First-principles data

compound, space group, system, functional, result
VCaS₃, "Cmc2₁, No. 36", -, WC, calculated electronic band gap 0.00 eV
Pd2Ni2GeTi, P4mm, -, LDA, N(E) within ~0.2 eV of EF 0.408 states/eV per atom
GaNiHf, "P6̄2m, No. 189", +1% strain applied along the [0001] axis, r2SCAN, strain averaged over the two transverse directions -0.335 %
PtTbC₂, "Amm2, No. 38", -2% strain applied along the [100] axis, PBEsol, volume per atom 13.3 Å^3/atom
V₂ZnMg₃O₈, "R3̄m, No. 166", +2.4% strain applied along the [0001] axis, PBEsol+SOC, net magnetic moment μ 0.14 Bohr magnetons per atom
Ni₂PtPd₅Co₄, "P1, No. 1", P1 atomic arrangement with 40% mixed pairs, r2SCAN, N(E) within ~0.4 eV of EF 0.860 states/eV per atom; spin polarisation in the vicinity of the Fermi level -64.91 %; maximum local spin moment 2.173 μ_B
LuSrF₅, "C2/c, No. 15", -, r2SCAN, volume per atom 13.3 Å^3/atom
Bi₂CuNaO₂S₂, "P4̄m2, No. 115", -, r²SCAN+D3(BJ), E_f -0.95 eV/atom
Al₅Sc₄Mg, "P4/mmm, No. 123", -1.5% equibiaxial strain in (001), PBEsol, "N(E) within ~0.2 eV of EF 0.637 states/eV per atom; strain energy Es 1.714 meV/atom; average in-plane normal stress (+ tensile, − compressive) -0.739 GPa"
SnPb₂SrTe₃S, "Pm, No. 6", -1% strain applied along the [100] axis, PBEsol, calculated electronic band gap 0.65 eV
Hf₂PbSrO₆, "Imm2, No. 44", -1.5% equibiaxial strain in (100), HSE06, E_onset (α = 10 μm⁻¹) 5.078 eV; R at 589 nm 12.96 %; optical constant n at 589 nm 2.125; k at 589 nm 0.000; optical constant n at 193 nm 2.869; k at 193 nm 0.707
AlAg, "P6/mmm, No. 191", same cell size and shape as AgIn, r2SCAN, average distance from each atom to its closest neighbor 2.892 Å; average of the 6 shortest interatomic distances from the Al site 2.899 Å